Formula	Case	Functional	Ge-Ge bond length of the newly formed bond in the product [Å]	H-Ge internuclear distance across the new bond in the optimized product structure [Å]
clean Ge(001)-2x1	reaction Ge2H6(g) → Ge2H5* + H* (dissociative adsorption) at the two atoms of one dimer (bare Ge and bare Ge), 2.56 nm² cell	r2SCAN+rVV10	2.43	1.54